Simulation summary

GaN, P-on-N substitution (P$_\text{N}$), charge state 0, 1×10²⁰ defects per cm³ by r2SCAN + T-matrix and Boltzmann transport (remark: this method missed its lab check) → average inverse phonon lifetime due to defects at 1 THz 0.024 ns⁻¹, average inverse phonon lifetime due to defects at 1.5 THz 0.14 ns⁻¹, average inverse phonon lifetime due to defects at 2 THz 0.55 ns⁻¹, average inverse phonon lifetime due to defects at 3 THz 6.0 ns⁻¹, average inverse phonon lifetime due to defects at 4 THz 64 ns⁻¹, average inverse phonon lifetime due to defects at 6 THz 40 ns⁻¹